{"formula": "GaAl2P3", "sg": "C222", "case": "-3% biaxial strain in the (010) plane", "xc": "PET-MAD-S 1.6+D3(BJ) (machine-learned potential)", "energy relative to the unstrained cell [meV/atom]": 15.43, "mean in-plane stress, positive in tension [GPa]": -4.271}
{"formula": "Cr3Si", "sg": "Fm-3m", "case": "+2% biaxial strain in the (110) plane", "xc": "MACE-MPA-0 (machine-learned potential)", "energy relative to the unstrained cell [meV/atom]": 7.429, "mean in-plane stress, positive in tension [GPa]": 5.025}
{"formula": "ordered WSe1.75Te0.25", "sg": "P3m1", "case": "+1% biaxial strain in the (0001) plane", "xc": "PBE+D3(BJ)", "energy relative to the unstrained cell [meV/atom]": 2.708, "mean in-plane stress, positive in tension [GPa]": 2.156}
{"formula": "BaPbZr2O6", "sg": "P4/mmm", "case": "+1% biaxial strain in the (001) plane", "xc": "LDA", "energy relative to the unstrained cell [meV/atom]": 3.392, "mean in-plane stress, positive in tension [GPa]": 3.685}
{"formula": "ordered Sn0.3125Ge0.6875", "sg": "Pmm2", "case": "+0.75% biaxial strain in the (010) plane", "xc": "GFN1-xTB (tight binding)", "energy relative to the unstrained cell [meV/atom]": 1.023, "mean in-plane stress, positive in tension [GPa]": 0.775}
{"formula": "ordered Ge0.75Si0.25", "sg": "R-3m", "case": "+1.5% biaxial strain in the (0001) plane", "xc": "PET-MAD-S 1.6 (machine-learned potential)", "energy relative to the unstrained cell [meV/atom]": 4.688, "mean in-plane stress, positive in tension [GPa]": 2.205}
{"formula": "ZrSn3S6Te2", "sg": "Cm", "case": "+1.2% biaxial strain in the (001) plane", "xc": "PET-OMAD-S (machine-learned potential)", "energy relative to the unstrained cell [meV/atom]": 1.320, "mean in-plane stress, positive in tension [GPa]": 0.673}
{"formula": "NaFeN", "sg": "P6_3mc", "case": "+1% biaxial strain in the (10-10) plane, other dimensions held", "xc": "PBEsol", "energy relative to the unstrained cell [meV/atom]": 1.670, "mean in-plane stress, positive in tension [GPa]": 2.095}
{"formula": "Mg2AsI", "sg": "R3m", "case": "-3% biaxial strain in the (0001) plane", "xc": "PBE+D3(BJ)", "energy relative to the unstrained cell [meV/atom]": 16.09, "mean in-plane stress, positive in tension [GPa]": -2.922}
{"formula": "In2AlAs2Sb", "sg": "Imm2", "case": "+2.4% uniaxial strain along [001]", "xc": "r2SCAN+rVV10", "energy relative to the unstrained cell [meV/atom]": 2.729, "uniaxial stress, positive in tension [GPa]": 1.334}
{"formula": "Mg2SnGeO6", "sg": "R3", "case": "+2.25% shear strain between [0001] and [11-20]", "xc": "RPBE+D3", "remark": "doubtful: it includes the strain energy of another functional's geometry", "energy relative to the unstrained cell [meV/atom]": 1.218}
{"formula": "ordered Sc0.5In0.5N", "sg": "P4/mmm", "case": "-1% uniaxial strain along [100]", "xc": "PBEsol", "energy relative to the unstrained cell [meV/atom]": 1.307, "uniaxial stress, positive in tension [GPa]": -3.376}
{"formula": "YSc3AlN5", "sg": "Imm2", "case": "+2.4% biaxial strain in the (010) plane", "xc": "r2SCAN", "energy relative to the unstrained cell [meV/atom]": 16.44, "mean in-plane stress, positive in tension [GPa]": 9.234}
{"formula": "YScIn2N4", "sg": "Cm", "case": "+2% biaxial strain in the (100) plane, other dimensions held", "xc": "LDA", "energy relative to the unstrained cell [meV/atom]": 13.76, "mean in-plane stress, positive in tension [GPa]": 8.480}
{"formula": "Ta2W2Mo", "sg": "I4mm", "case": "+3% biaxial strain in the (001) plane", "xc": "EAM (force field)", "energy relative to the unstrained cell [meV/atom]": 33.39, "mean in-plane stress, positive in tension [GPa]": 10.42}
{"formula": "CdZnS2", "sg": "R3m", "case": "-2% biaxial strain in the (0001) plane", "xc": "Stillinger-Weber (force field)", "energy relative to the unstrained cell [meV/atom]": 8.533, "mean in-plane stress, positive in tension [GPa]": -3.044}
{"formula": "Cu2InGaO4", "sg": "C2/m", "case": "+2% uniaxial strain along [001], other dimensions held", "xc": "PET-OMAD-S (machine-learned potential)", "energy relative to the unstrained cell [meV/atom]": 3.064, "uniaxial stress, positive in tension [GPa]": 3.868}
{"formula": "ThAu2Al2", "sg": "P4/nmm", "case": "-1.5% biaxial strain in the (110) plane", "xc": "PET-OMat-S (machine-learned potential)", "energy relative to the unstrained cell [meV/atom]": 4.892, "mean in-plane stress, positive in tension [GPa]": -2.591}
{"formula": "ScCu2InS4", "sg": "I-4", "case": "-0.75% biaxial strain in the (100) plane", "xc": "PBEsol", "energy relative to the unstrained cell [meV/atom]": 0.460, "mean in-plane stress, positive in tension [GPa]": -0.426}
{"formula": "Nb2CN", "sg": "P3m1", "case": "+3% biaxial strain in the (0001) plane", "xc": "PBEsol", "remark": "doubtful", "energy relative to the unstrained cell [meV/atom]": 2.567}
{"formula": "Sc2Ge2Te5", "sg": "P-3m1", "case": "+1% biaxial strain in the (0001) plane", "xc": "rev-vdW-DF2", "energy relative to the unstrained cell [meV/atom]": 1.538, "mean in-plane stress, positive in tension [GPa]": 0.820}
{"formula": "ordered Mg0.5Zn0.5O", "sg": "R-3m", "case": "-1.6% uniaxial strain along [1-100]", "xc": "PET-OMat-S (machine-learned potential)", "energy relative to the unstrained cell [meV/atom]": 1.795, "uniaxial stress, positive in tension [GPa]": -3.640}
{"formula": "CaCdMo2O8", "sg": "I-4", "case": "-1% biaxial strain in the (100) plane", "xc": "SevenNet-l3i5 (machine-learned potential)", "energy relative to the unstrained cell [meV/atom]": 1.007, "mean in-plane stress, positive in tension [GPa]": -1.207}
{"formula": "ordered Mg0.5Zn0.5F2", "sg": "Cmmm", "case": "-2.25% biaxial strain in the (001) plane, other dimensions held", "xc": "PET-OMAD-S (machine-learned potential)", "energy relative to the unstrained cell [meV/atom]": 8.525, "mean in-plane stress, positive in tension [GPa]": -5.640}
{"formula": "Sr2HfSnO6", "sg": "I4/m", "case": "+2% uniaxial strain along [110]", "xc": "r2SCAN", "energy relative to the unstrained cell [meV/atom]": 4.074, "uniaxial stress, positive in tension [GPa]": 4.757}
{"formula": "Mg3Li2Au", "sg": "P-3m1", "case": "+0.75% biaxial strain in the (10-10) plane", "xc": "PET-OMat-S (machine-learned potential)", "energy relative to the unstrained cell [meV/atom]": 0.503, "mean in-plane stress, positive in tension [GPa]": 0.593}
{"formula": "hexagonal-diamond Ge", "sg": "P6_3/mmc", "case": "+0.5% uniaxial strain along [11-20]", "xc": "PBEsol", "energy relative to the unstrained cell [meV/atom]": 0.198, "uniaxial stress, positive in tension [GPa]": 0.629}
{"formula": "chalcopyrite In0.5Ga0.5P", "sg": "I-42d", "case": "-1.5% biaxial strain in the (001) plane", "xc": "PET-OMAD-S (machine-learned potential)", "energy relative to the unstrained cell [meV/atom]": 3.033, "mean in-plane stress, positive in tension [GPa]": -1.478}
{"formula": "Zr3Mo2N5", "sg": "R-3m", "case": "-1.5% biaxial strain in the (0001) plane", "xc": "PET-MAD-S 1.6 (machine-learned potential)", "energy relative to the unstrained cell [meV/atom]": 6.434, "mean in-plane stress, positive in tension [GPa]": -6.110}
{"formula": "GaAl2As3", "sg": "Imm2", "case": "-3.6% uniaxial strain along [100], other dimensions held", "xc": "GFN1-xTB (tight binding)", "energy relative to the unstrained cell [meV/atom]": 10.61, "uniaxial stress, positive in tension [GPa]": -4.385}
{"formula": "rock-salt CaS", "sg": "Fm-3m", "case": "+6.75% shear strain between [110] and [001]", "xc": "PBE+D2", "energy relative to the unstrained cell [meV/atom]": 10.22, "shear stress [GPa]": 2.119}
{"formula": "InGaAlP3", "sg": "Cm", "case": "+1% uniaxial strain along [010]", "xc": "PET-MAD-S 1.6 (machine-learned potential)", "energy relative to the unstrained cell [meV/atom]": 0.701, "uniaxial stress, positive in tension [GPa]": 1.036}